α-alumina in R-3c, rhombohedral, interstitial iron (Fe_i), charge -1, spin 1/2, about C1 symmetry, nucleus: O with 3 Al at 1.73 to 1.87 Å, 2.77 Å from the atom with the most spin
functional: DFT-HSE06
remark: this charge is never the stable one; the sign means little, as η is near 1
quadrupole coupling eQVzz/h of ¹⁷O: 1.82 MHz
field-gradient asymmetry η: 0.99

monoclinic hafnium oxide, vacancy-carbon pair (V_O–C_O), charge +1, spin 1/2, on the O site with 4 Hf at a mean 2.20 Å and the O site with 3 Hf at a mean 2.08 Å, about C1 symmetry, nucleus: O with 4 Hf at 2.13 to 2.31 Å, 2.65 Å from the atom with the most spin
functional: PBEsol on HSE06 geometries
remark: this charge is never the stable one; the sign means little, as η is near 1
quadrupole coupling eQVzz/h of ¹⁷O: -0.97 MHz

cubic yttrium oxide in Ia-3, cubic, native oxygen interstitial (O_i), charge +1, spin 1/2, about C1 symmetry, nucleus: O with 4 Y at 2.25 to 2.32 Å, 2.75 Å from the atom with the most spin
functional: r2SCAN on HSE06 geometries
quadrupole coupling eQVzz/h of ¹⁷O: -1.02 MHz
net spin on the atom (in its Voronoi cell): 0.034 electrons

B4 zinc oxide, vacancy-tin pair (V_Zn–Sn_Zn), charge +2, spin 1, about Cs symmetry, nucleus: O with 3 Zn at 2.00 to 2.02 Å, with the most spin, mean of 2 alike
functional: r2SCAN on HSE06 geometries
quadrupole coupling eQVzz/h of ¹⁷O: -7.60 MHz
net spin on the atom (in its Voronoi cell): 0.606 electrons

α-quartz silica, interstitial nitrogen (N_i), charge -2, spin 1/2, about C1 symmetry, nucleus: O with 2 Si at 1.60 Å, 2.87 Å from the atom with the most spin
functional: r2SCAN on HSE06 geometries
remark: this charge is never the stable one
quadrupole coupling eQVzz/h of ¹⁷O: -5.49 MHz
net spin on the atom (in its Voronoi cell): 0.009 electrons

monoclinic zirconia, zirconium–oxygen divacancy (V_Zr–V_O), charge -3, spin 1/2, on the O site with 3 Zr at a mean 2.09 Å, about C1 symmetry, nucleus: O with 4 Zr at 2.16 to 2.28 Å, 2.25 Å from the atom with the most spin
functional: DFT-HSE06
remark: the sign means little, as η is near 1
quadrupole coupling eQVzz/h of ¹⁷O: -0.64 MHz
field-gradient asymmetry η: 0.99

IGZO in P2/m, monoclinic, vacancy-gallium pair (V_Zn–Ga_Zn), Ga and Zn ordered in rows, charge 0, spin 1/2, about Cs symmetry, nucleus: O with 1 Zn at 2.02 Å and 3 In at 2.15 to 2.19 Å, 2.71 Å from the atom with the most spin
functional: PBEsol on HSE06 geometries
remark: this charge is never the stable one; the sign means little, as η is near 1
quadrupole coupling eQVzz/h of ¹⁷O: 0.61 MHz

monoclinic gallium oxide, copper substituting for gallium (Cu_Ga), charge -1, spin 1/2, on the Ga site with 6 O at a mean 2.00 Å, about C1 symmetry, nucleus: O with 3 Ga at 1.83 to 2.01 Å and 1 Cu at 2.25 Å, 2.25 Å from the atom with the most spin
functional: r2SCAN on HSE06 geometries
quadrupole coupling eQVzz/h of ¹⁷O: 3.52 MHz
net spin on the atom (in its Voronoi cell): 0.015 electrons

HZO in Pc, monoclinic, copper substituting for hafnium (Cu_Hf), polar orthorhombic phase, Hf and Zr in alternate (001) planes, charge -1, spin 1, about C1 symmetry, nucleus: O with 1 Cu at 1.93 Å and 2 Zr at 2.04 to 2.16 Å, 1.93 Å from the atom with the most spin
functional: r2SCAN on HSE06 geometries
quadrupole coupling eQVzz/h of ¹⁷O: -5.92 MHz
net spin on the atom (in its Voronoi cell): 0.246 electrons

zircon-type hafnium silicate, silicon vacancy (V_Si), charge -1, spin 1/2, about C1 symmetry, nucleus: O with 1 Si at 1.63 Å and 2 Hf at 2.14 to 2.22 Å, 2.65 Å from the atom with the most spin
functional: DD-PBE0 on HSE06 geometries
remark: the sign means little, as η is near 1
quadrupole coupling eQVzz/h of ¹⁷O: -2.59 MHz

magnesium oxide in Fm-3m, cubic, carbon substituting for oxygen (C_O), charge -1, spin 1/2, about D3d symmetry, nucleus: O with 6 Mg at 2.10 to 2.11 Å, 5.95 Å from the atom with the most spin, mean of 6 alike
functional: r2SCAN on HSE06 geometries
quadrupole coupling eQVzz/h of ¹⁷O: 0.10 MHz
net spin on the atom (in its Voronoi cell): 0.001 electrons

rutile tin dioxide, vacancy-fluorine pair (V_Sn–F_O), charge -2, spin 1/2, about C1 symmetry, nucleus: O with 2 Sn at 2.07 to 2.10 Å, with the most spin
functional: r2SCAN on HSE06 geometries
quadrupole coupling eQVzz/h of ¹⁷O: -12.9 MHz
net spin on the atom (in its Voronoi cell): 0.847 electrons

rutile titanium dioxide, aluminum substituting for titanium (Al_Ti), charge 0, spin 1/2, about C1 symmetry, nucleus: O with 2 Ti at 1.89 to 1.98 Å and 1 Al at 1.94 Å, 2.69 Å from the atom with the most spin
functional: r2SCAN on HSE06 geometries
quadrupole coupling eQVzz/h of ¹⁷O: -1.71 MHz
net spin on the atom (in its Voronoi cell): 0.034 electrons

hexagonal La2O3 in P-3m1, vacancy of O next to a vacancy of O, charge -3, spin 3/2, on the O site with 4 La at a mean 2.39 Å and the O site with 4 La at a mean 2.39 Å, about C2h symmetry, nucleus: O with 4 La at 2.35 to 2.45 Å, 4.59 Å from the atom with the most spin, mean of 2 alike
functional: DFT-HSE06
remark: the ground state is unsure; the sign means little, as η is near 1
quadrupole coupling eQVzz/h of ¹⁷O: -0.66 MHz
field-gradient asymmetry η: 0.91

disilicon dinitride oxide in Cmc21, orthorhombic, vacancy-oxygen pair (V_Si–O_N), charge -2, spin 1/2, about C1 symmetry, nucleus: O with 2 Si at 1.62 Å, part of the defect, 3.04 Å from the atom with the most spin
functional: r2SCAN on HSE06 geometries
quadrupole coupling eQVzz/h of ¹⁷O: -4.75 MHz
net spin on the atom (in its Voronoi cell): -0.001 electrons